Calculated properties

When gaseous GeCl3(acac) (name: (acetylacetonato)trichlorogermane) is calculated with binary-encounter-Bethe (BEB) theory on G0W0 levels//ωB97X-D3(BJ) (remark: not checked against measurements), the ⟨σ<sub>ion</sub> v⟩ for Maxwellian electrons at kT_e = 2 eV is 5.5e-16 m³/s, the ⟨σ<sub>ion</sub> v⟩ for Maxwellian electrons at kT_e = 3 eV is 5e-15 m³/s, the ⟨σ<sub>ion</sub> v⟩ for Maxwellian electrons at kT_e = 5 eV is 3.5e-14 m³/s and the ⟨σ<sub>ion</sub> v⟩ for Maxwellian electrons at kT_e = 10 eV is 1.9e-13 m³/s. We ran HISS on an Au<sub>Zr</sub> center in monoclinic zirconia [P2<sub>1</sub>/c, monoclinic] (spin magnetic moments of 1 and 0 μB in charge states -2 and -3, respectively, metastable in charge state -2) (remark: it has rearranged away from the named sites; such values missed their lab check) and found that its E<sub>em</sub>^vert (e⁻ capture, initial q = -2) is 0.70 eV and its E<sub>abs</sub> for electron photoemission to the conduction band from q = -3 (vertical) is 4.34 eV.